DFT results

1. nickel cyanamide (R3̄m, No. 166), -4.5% biaxial strain parallel to (0001): r²SCAN net magnetic moment μ 0.00 μB per atom
2. InTaO4 (C2/m): r²SCAN+D3(BJ) ε(0) 14.2
3. BeCdO₂ (I4̄2d, No. 122), +2% [100] uniaxial strain, lateral dimensions fixed: PBEsol strain energy 2.982 meV per atom, stress along the uniaxial loading direction (positive for tension) 4.811 GPa
4. Co₂MnSn (Fm3̄m, No. 225): HSE12s (remark: doubtful; without LO-TO splitting) highest phonon wavenumber at q = 0 (without LO–TO splitting) 206 cm^-1
5. Fe₆CoNi₃ (Amm2, No. 38): PBEsol net magnetic moment μ 1.74 μB per atom
6. NaAg₃Sr₂S₄ (Cm, No. 8): r²SCAN mean Ag–neighbor distance (4 nearest neighbors) 2.680 Å
7. CaSnPbTe₃ (Imm2, No. 44): PET-OMAD-S (machine-learned potential) lowest optical phonon frequency at Γ (imaginary shown as negative) 31.85 cm^-1
8. LuScTe₂BrCl (Pmm2, No. 25), -1.5% biaxial strain parallel to (001): r²SCAN+rVV10 volume per atom 30.4 Å3/atom
9. TiPtO₄ (I4₁md, No. 109): PBEsol+SOC me* 0.98 m_0
10. MgHf₂C (R3m, No. 160): SCAN calculated bandgap 0.00 eV
11. Sc₂N (R3̄m, No. 166): r²SCAN room-temperature resistivity 32.9 micro-ohm cm
12. TiTa₄ (R3̄m, No. 166), -1.2% biaxial strain parallel to (0001): r²SCAN out-of-plane strain ε⊥ for the (0001) orientation 1.237 %
13. MgGa₂SeS₂Te (P1, No. 1): HSE06 calculated minimum direct energy gap 2.866 eV
14. Mg4CoPt3Sb4 (P-43m): r²SCAN-L calculated bandgap 0.00 eV
15. GaBNSb (P3m1, No. 156), +2.4% biaxial strain parallel to (0001): rSCAN density of states N(E) averaged over approximately EF ± 0.2 eV 0.123 states/eV per atom
16. GaAl4N2P3 (I-4m2), -0.8% biaxial strain in the (001) plane: PET-OMat-S (machine-learned potential) volume per atom 16.0 Å3/atom
17. Y₂ZnAl₆ (C2/m, No. 12): r²SCAN+SOC density of states N(E) averaged over approximately EF ± 0.2 eV 0.269 states/eV per atom
18. Zr6Ge2Al (P-62m): PET-OMAD-S (machine-learned potential) bulk modulus K 108 GPa
19. Sr₂AlVO₆ (Fm3̄m, No. 225): r²SCAN G_VRH 124.5 GPa, polycrystalline Young's modulus (Hill) 306.8 GPa, isotropic Poisson ratio (VRH) 0.232, isotropic aggregate VP 8.203 km s⁻¹, shear sound speed (polycrystalline) 4.845 km s⁻¹
20. NbVAu₂ (P4/mmm, No. 123): PET-OMat-S (machine-learned potential) elastic stiffness constant C44 103.1 GPa, isotropic Poisson ratio (VRH) 0.332, isotropic aggregate VP 4.209 km s⁻¹, shear sound speed (polycrystalline) 2.114 km s⁻¹, elastic-constant Debye temperature TD 276.1 K
21. La₃Zn₂Si (P4/mmm, No. 123): HSE03 density of states N(E) averaged over approximately EF ± 0.2 eV 0.935 states/eV per atom
22. cubic perovskite potassium tantalum oxide, ε_[111] = +1%, uniaxial: PBEsol calculated bandgap 2.11 eV; vs lab value: unstrained KTaO3 (perovskite, Pm-3m): band gap = 3.6 eV
23. Pb₃Sn₂Se₂Te₃ (R3m, No. 160): MACE-MPA-0 (machine-learned potential) bulk modulus K 36 GPa
24. IrCd₂ (Fm3̄m, No. 225), cell parameters taken from IrIn₂: LDA density of states N(E) averaged over approximately EF ± 0.2 eV 0.413 states/eV per atom, average band velocity magnitude at EF 6.203 10⁵ m/s